Simulation summary

Calculations on Ag2ZnIn2S5 (Cm) with r²SCAN+rVV10 yield a density of 4.82 g cm⁻³, an energy above the convex hull of competing phases of 20 meV/atom and an energy of cohesion of 3.47 eV/atom.
Calculations on Sr7MgTa16O48 (Cm) with r²SCANh yield an average volume per atom of 13.0 Å3/atom.
Calculations on monoclinic CaNb2O6 (P21/c) with HSE06 with spin-orbit coupling where it matters, over all directions yield a m_e* of 2.39 m_0.
With r2SCAN, we obtain for neutral V_Fe in tetragonal Fe3Ni4Ga (I4/mmm) a change in net spin moment caused by a single vacancy of -2.82 μB.
Calculations on SmRh3Ge2 (Imma) with r2SCAN yield a bulk modulus of 167 GPa.
With r2SCAN, we obtain for orthorhombic YMnO3 (Pnma) a shear modulus of 80 GPa and a Young's modulus of 208 GPa.
With r2SCAN, we obtain for hexagonal CaZnGe (11-28) (P63/mmc) a surface energy per unit area of 0.93 J m⁻².
With r²SCAN+U, we obtain for rutile-type CoF2 a formation energy per atom of -2.36 eV/atom. In the lab, it shows a formation enthalpy of -159 kcal/mol (single crystal, 298 K).
With HSE06, we obtain for rhombohedral Pr3BiO6 (R-3) a formation energy per atom of -2.80 eV/atom.
Calculations on trigonal ordered Ge0.5Si0.5O2 (P3121) with r2SCAN yield an ion-clamped dielectric constant (r²SCAN) of 2.65.
Calculations on tetragonal K2HgSnTe4 (I-42m) with the study of doping limits (r²SCAN, against HSE06's band edges) yield an E_CBM − E_pin for n-type doping of -0.31 eV.
Calculations on rhombohedral perovskite LaCrO3 with r2SCAN yield a calculated direct gap E_g^dir of 2.49 eV and a calculated electronic band gap E_g with SOC included of 2.48 eV. Experiment gives LaCrO3 (Pnma) a band gap of 3.21 eV (powder). Experiment gives LaCrO3 (orthorhombic, Pnma) an optical gap of 3.4 eV (optical measurement).
Calculations on monoclinic Cs2GeTe3 (C2/m) with r²SCAN+rVV10 yield a total magnetic moment per atom of 0.00 Bohr magnetons per atom.
Calculations on monoclinic FeSi31B16P16 (C2) with r2SCAN yield a bulk modulus of 126 GPa.
With Boltzmann equation in PET-MAD, on a structure that the potential relaxed and DFT didn't, we obtain for pyrochlore Y2Ge2O7 (Fd-3m) (temperature: 300) a relative coherence contribution to the lattice thermal conductivity at 300 K (BTE, machine-learned potential) of 8.04 %, a MLIP-BTE ratio of four-phonon to total scattering for heat-conducting modes at T = 300 K of 7.2 %, a mean free path above which phonons carry half of the heat at 300 K (Boltzmann transport, machine-learned potential) of 49.8 nm, a κ_lat (a axis, 300 K, MLIP-BTE) of 8.47 W/m-K, a phononic thermal conductivity κ_ph parallel to the crystallographic b axis at 300 K from the BTE with a machine learning potential (MLP) of 8.47 W/m-K and a c-axis lattice thermal conductivity at 300 K from the Boltzmann transport equation with a machine-learned potential of 8.47 W/m-K.
Calculations on rhombohedral Nb5W3 (R-3m) with r2SCAN yield a formation energy per atom of -0.03 eV/atom.
With r2SCAN, we obtain for orthorhombic GdBiS3 (Pnma) a density of 6.41 g cm⁻³, an energy above the convex hull of competing phases of 39 meV/atom and an energy of cohesion of 4.39 eV/atom.
Calculations on K3SbSeS3 (Cmc21) with HSE06 yield a calculated direct gap E_g^dir of 3.00 eV and a calculated electronic band gap E_g with SOC included of 2.97 eV.
With r²SCAN+U+rVV10, we obtain for cubic CaMo2O4 (Fd-3m) an average volume per atom of 13.5 Å3/atom.
Calculations on triclinic TiSn4O10 (P-1) with r2SCAN yield a formation energy per atom of -2.14 eV/atom.
With r2SCAN, we obtain for Ba3Sb2O8 (R-3m) a density of 5.70 g cm⁻³ and an energy of cohesion of 4.94 eV/atom.
Calculations on CdFe2O(PO4)2 (Pnma) with r²SCAN+U yield a total magnetic moment per atom of 0.00 Bohr magnetons per atom.
Calculations on a neutral Se vacancy in Al5As3Se3 (Pmm2) (Se-rich) with r2SCAN yield a formation energy E_f of 2.74 eV.
Calculations on Cu2Pd3Se4 (P21/c) with r²SCAN+rVV10 yield a formation energy per atom of -0.29 eV/atom.
With r2SCAN, we obtain for rhombohedral Tb4CuS3 (01-18) (R-3m) a surface energy per unit area of 0.82 J m⁻².
Calculations on InNbO4 (P2/c) with r²SCAN+rVV10 yield a density of 6.27 g cm⁻³, an energy above the convex hull of competing phases of -58 meV/atom and an energy of cohesion of 6.03 eV/atom.
With r²SCAN+rVV10, we obtain for Ca2AgO2Cl2 (I4/mmm) a shear modulus of 19 GPa and a Young's modulus of 53 GPa.
With r²SCAN+U, we obtain for tetragonal FeCrTeO6 (P42nm) a bulk modulus of 212 GPa.
With r2SCAN, we obtain for cubic Ba6HfO8 (Fm-3m) a shear modulus of 42 GPa and a Young's modulus of 107 GPa.
Calculations on CaAgAsO4 (Cmcm) with r2SCAN yield an average volume per atom of 13.9 Å3/atom.
With r2SCAN, we obtain for GdMgTl2 (P4/mmm) a shear modulus of 33 GPa and a Young's modulus of 83 GPa.
With r2SCAN, we obtain for cubic Y2Mn2O7 (211) (Fd-3m) an ionization energy of 5.09 eV.